DFT results

GeSeS [P21/c], carriers: holes by HSE06 → average effective mass of holes parallel to the layers from HSE06 2.52 mₑ
Na₂CaTa₂Nb₂O₈ [Amm2, #38] by r2SCAN → energy above the convex hull of competing phases 57 meV per atom
AgBiO₂ [Pca2₁, #29] by HSE06+D3 → net magnetic moment μ 0.0 Bohr magnetons per atom
BaLa₂ZnTe₅ [I4/mcm, #140], temperature: 300 by derived from AMSET without the carriers' screening of phonons (r2SCAN's bands fitted to HSE06's, with spin-orbit coupling), and from the phonons' Boltzmann equation (r2SCAN) → peak n-type ZT at 900 K with the lattice thermal conductivity scaled from 300 K 0.76
CrRhF6 [R-3] by r2SCAN+U → net magnetic moment μ 0.4 Bohr magnetons per atom
Mo₃Te₂Se₄ [C2/c, #15], temperature: 900, bands: hse06, carriers: electrons, doping: 19 by strained cells' levels (r2SCAN, without spin-orbit coupling) → electron deformation potential 1.8 eV
Ca₂YC₆ [Immm, #71], (130) surface by r2SCAN → work function φ 2.7 eV
V2S5 [P1] by r2SCAN → formation enthalpy -0.9 eV atom⁻¹
CsCuGeSe₃ [Fddd, #70] by HSE06 → theoretical band gap E_g 1.9 eV
rhombohedral GST124, temperature: 600, bands: hse06, carriers: holes, doping: 19 by strained cells' stresses (r2SCAN+rVV10) → input longitudinal modulus for the AMSET calculation 66 GPa
GePS [Pnma, #62] by r2SCAN → modulus of elasticity in shear 18 GPa, Young modulus 44 GPa
YSi₉O₂ [P3̄m1, #164] by r2SCAN → mass density 2.83 g/cm³, energy above the convex hull of competing phases 37 meV per atom, cohesive energy 5.29 eV atom⁻¹
Co2Ni6Zn [Immm] by r2SCAN → formation enthalpy 0.0 eV atom⁻¹
MnInAlS₄ [I4̄, #82] by r2SCAN (remark: without LO-TO splitting) → highest-frequency Γ mode without LO–TO splitting 430 cm^-1
WMoSe₃S [P3m1, #156], carriers: holes by PBEsol, with the gap widened to HSE06's → high-frequency dielectric constant with the band gap corrected to the HSE06 value 11.8, static permittivity ε_s (HSE06-corrected band gap) 12.1
ZrNb7 [Im-3m] by r2SCAN → theoretical band gap E_g 0.0 eV